B2 AuMg / revPBE+D3(BJ) / density of states within about 0.2 eV of the Fermi level: 0.273 states/eV per atom / mean Fermi velocity: 13.44 10⁵ m/s
NaLiTa2S6 (R32) / PBEsol0 / computed smallest direct gap: 1.066 eV
MoTiC2 (P-6m2, #187) / PBE / computed band gap: 0.0 eV
Au2BiAsO8 (C2, #5) / PBE / volume: 17 Å³/atom